Computed values

PBE0-D3(BJ)/SMD//B3LYP-D4 predicts that aqueous HF$_{2}$⁻ attack on the Si-H bond in Si(CH$_{3}$)$_{3}$-H as a cluster model of hydrogen-rich SiC or SiCO (with 3 extra water molecules treated explicitly, 1 mol L⁻¹ etchant, direct pathway involving no adduct) (remark: this method missed its lab check; the change with temperature is unreliable) has a log10 of the Eyring rate per bond in s⁻¹ (80 °C, 1 mol/L of etchant) of -3.2.

r²SCAN+rVV10 predicts that the etch step NF3(g) → F (on 1 W) + NF2 (on 1 O) (NF3 breaking its N-F bond) on bare monoclinic WO3(001) (1.08 nm² cell) (remark: not checked against measurements) has an activation barrier (from the adsorbed state) of 0.76 eV, a transition-state energy (relative to the separated reactants) of 0.25 eV, a reverse barrier of 1.00 eV and an overall barrier (largest rise from any state to a later one) of 0.76 eV.

rev-vdW-DF2//r²SCAN+rVV10 predicts that the reaction O-Al(NMe2)2* + H2O → O-Al(NMe2)(OH)* + HNMe2 (co-reactant's ligand exchange; following O-H* + Al(NMe2)3 → O-Al(NMe2)2* + HNMe2; the grafted Al is bonded to one O and one OH of the surface) on (0001) surface of α-Al$_{2}$O$_{3}$, hydroxylated with 15.3 bridging OH per nm² (in-plane supercell area of 1.37 nm²) (remark: not checked against measurements) has an adsorption energy before reaction (negative if bound) of -0.65 eV, a reaction energy (from the separated reactants to the separated products) of -0.54 eV, a reaction energy (from the separated reactants to the separated products, at the best site found) of -0.60 eV, a reaction energy (from the separated reactants to the adsorbed products, before desorption) of -1.28 eV and a desorption energy of the gaseous product of 0.74 eV.

r²SCAN+rVV10 gives the etch step F2(g) → F (on a further H) + F (on a further Si), with the surface's N-Si and Si-N and N-H and Si-N parted, which frees HF, with the surface's N-Si, N-Si and N-N formed (the first reaction of F2 near the Si-N back bond (to *NH) of (*N)2(*NH)SiF) on amorphous Si$_{3}$N$_{4}$ with 4.3 × 10¹⁴ F/cm² and 4.3 × 10¹⁴ NH/cm² (at a site with one Si that starts bonded to F at 1.59, N at 1.69, N at 1.80 and N at 1.84 Å, 1.16 nm² cell) (remark: one patch of a glass that a learned potential made; one site of one small amorphous model; the surface is metastable, as it has a lower form) a highest occupied level of the slab (before the step, relative to vacuum) of -6.24 eV and a lowest unoccupied level of the slab (before the step, relative to vacuum) of -2.20 eV.

HSE predicts that the phosphorus–yttrium complex (P$_{\mathrm{Si}}$–Y$_{\mathrm{Hf}}$) in hafnon (HfSiO$_{4}$) (charge -1, spin 1/2, about C1 symmetry, nucleus: O with 1 P at 1.58 Å, 1 Hf at 2.24 Å and 1 Y at 2.32 Å, 1.58 Å from the atom with the most spin) (remark: this charge is never the stable one) has a net p spin on the atom (in its PAW sphere) of 0.011 electrons.

r²SCAN predicts that interstitial Mg in amorphous CaMgSi$_{2}$O$_{6}$ (net charge +1, Fermi energy at midgap, cell average over ground-state sites) (remark: not checked against measurements; a learned potential made the glass; charge or spin leaves the guest in some cells) has a solution energy (against bulk Mg) of -0.76 eV and a solution energy (against a free Mg atom) of -2.47 eV.

r²SCAN gives an O atom (bonded to 3 In and 1 Zn; 3.91 Å from the defect) at an O vacancy with one H 2.5 Å away (charge -1; as H on metal; the missing O was bonded to 4 In; the metals nearest to the vacant site are In at 1.9 Å, In at 2.0 Å, In at 2.0 Å, In at 2.4 Å and In at 3.7 Å) in amorphous In-Ga-Zn oxide (In:Ga:Zn = 4:1:1) (remark: such values missed their lab check; a learned potential made the glass; the structure isn't a minimum in HSE06; it may ionize in a larger cell; metals trap two of the electrons, and in HSE06 such forms are almost never as stable as charge +1; includes a lasting rearrangement of the glass) a quadrupole coupling C_Q of ¹⁷O of 2.39 MHz and a field-gradient asymmetry η of 0.59.

LAK with a full core hole on r²SCAN geometries gives an O atom (neighbours Zn at 1.98 Å (which has 4 O), Zn at 2.02 Å (5 O), Ga at 2.03 Å (5 O), In at 2.07 Å (4 O)) in amorphous In-Ga-Zn oxide (In:Ga:Zn = 1:3:2) (defect-free, quenched sample 7, 1 eV broadening, energy scale calibrated to ZnO's measured peak) (remark: not checked against measurements; a learned potential made the glass) a peak cross-section of the O K-edge absorption (1st of 3 peaks) of 0.95 Mb, a peak cross-section of the O K-edge absorption (2nd of 3 peaks) of 0.69 Mb and a peak cross-section of the O K-edge absorption (3rd of 3 peaks) of 0.61 Mb.